DFT results

Pb-substituted InP (F-43m, 3.12% Pb occupancy on the In site, 6.1×10²⁰ cm⁻³), periodic doping, neutral charge state, lattice vectors held at pristine r2SCAN+rVV10 values, SOC off by LAK on r²SCAN geometries (remark: not checked against measurements; its carriers are neither clearly free nor bound) -> calculated mean energy of the majority-spin impurity band in the gap (above the valence band edge) 1.13 eV, calculated bottom of the majority-spin impurity band in the gap (above the valence band edge) 0.82 eV, calculated top of the majority-spin impurity band in the gap (above the valence band edge) 1.19 eV, filling of the majority-spin impurity band in the gap 100 %, share on Pb of the majority-spin impurity band in the gap 28 %, share on Pb's neighbors of the majority-spin impurity band in the gap 50 %